DFT results

According to DFT-r2SCAN, B on C's site next to interstitial C in 4H-SiC (P63mc) (4H polytype, charge -1, Cs symmetry, local vibrational mode: the 3rd highest of 3 found about its light atoms, in a phonon gap) has a fraction of the mode's kinetic energy localized on the defect's C atom of 0.32, a fraction of the mode's kinetic energy on a Si atom 1.78 Å from the defect's C atom (larger fraction of 2 such atoms) of 0.12, a mode KE fraction on one Si at 1.78 Å from defect C (lower of 2 values) of 0.11, a kinetic energy distribution (KED) fraction for one carbon atom in the vicinity of the defect of 0.09 and a vibration angle of the defect's C atom with respect to the c-axis of 57 °.

According to DFT-r2SCAN, interstitial hydrogen paired with interstitial carbon in Si-I (charge 0, C1 symmetry, local vibrational mode: the 6th highest of 7) has a squared amplitude of the normalized mass-weighted eigenvector on a Si atom 1.83 Å from the defect C of 0.29, a normalized kinetic energy distribution (KED) weight of the Si atom contributing most to the mode out of 3 nearby of 0.15, a fraction of the mode's kinetic energy localized on the defect's C atom of 0.13, a squared amplitude of the normalized mass-weighted eigenvector on a Si atom 1.91 Å from the defect C of 0.11, a squared amplitude of the normalized mass-weighted eigenvector on a Si atom 1.89 Å from the defect C of 0.10 and a fraction of the mode's kinetic energy on a nearby Si atom (2nd largest contribution among 3 such atoms) of 0.09.

According to DFT-r2SCAN, substitutional germanium on the silicon site paired with substitutional carbon on the silicon site in α-quartz SiO$_{2}$ (charge 0, C1 symmetry, local vibrational mode: the 5th highest of 5, in a phonon gap) (remark: may lie within the host's longitudinal optical band) has a squared amplitude of the normalised mass-weighted eigenvector on one O atom at a distance of 1.38 Å from the defect C of 0.25, a squared amplitude of the normalised mass-weighted eigenvector on one O atom at a distance of 1.39 Å from the defect C of 0.21, a fraction of the mode's kinetic energy on a nearby Si atom (larger contribution of 2 such atoms) of 0.16, a fraction of the mode's kinetic energy localized on the defect's C atom of 0.14, a fraction of the mode's kinetic energy on a nearby Si atom (smaller contribution of 2 such atoms) of 0.11 and a fraction of the mode's kinetic energy on an O atom 1.40 Å from the defect's C (larger fraction of 2 such atoms) of 0.05.

According to DFT-r2SCAN, substitutional silicon on the hafnium site paired with substitutional lutetium on the hafnium site in monoclinic HfO$_{2}$ (P2$_{1}$/c, No. 14) (charge -1, C1 symmetry, local vibrational mode: the highest of 2, mainly a stretch of O-Si) has a squared amplitude of the normalised mass-weighted eigenvector on one O atom at a distance of 1.63 Å from the defect Si of 0.74, a fraction of the mode's kinetic energy localized on the defect's Si atom of 0.18 and a squared amplitude of the normalised mass-weighted eigenvector on one O atom at a distance of 1.69 Å from the defect Si of 0.03.